PBEsol on r2SCAN+rVV10 geometries run on rutile-phase TiO₂ containing 1 Lu and 1 Ta in place of Ti atoms per 16 formula units, lowest arrangement found, stress-free, space group Cm, the ideal rutile cell's axes a ≤ b (remark: not checked against measurements; the rutile cell can't hold a distortion that may lower it) finished: average BEC of Ta along a = 7.39 e, average Born dynamical charge of Ta along b = 7.39 e, mean tantalum Born dynamical charge along c = 8.65 e, average BEC of O along a = -3.05 e, average Born dynamical charge of O along b = -3.05 e, mean oxygen Born dynamical charge along c = -3.68 e